According to r2SCAN+rVV10, monoclinic SiBO3Cl (Cc) (orbitals: B Cl O Si) has a Cl p-orbital character of the CBM in the freestanding monolayer of 2 %, an O s contribution to the monolayer conduction band minimum of 10 %, an O p-orbital character of the CBM in the freestanding monolayer of 1 %, a Si s contribution to the monolayer conduction band minimum of 17 % and a Si p-orbital character of the CBM in the freestanding monolayer of 0.0 %.